First-principles data

compound, system, theory, remark, "log₁₀ of the equilibrium fractional surface coverage of the undissociated molecule at 250 °C, reactions excluded"
clean TiC(100) surface, "tricarbonyl(trimethylenemethane)ruthenium adsorbed on a full inhibitor layer of butanethiol (bound by BuSH → C4H9S* + H*; 2.5 per nm²), lateral cell area 1.21 nm², under 10 Pa of gas", transition-state theory on rev-vdW-DF2//r2SCAN+rVV10, not checked against measurements; with estimated vibrations, -9.4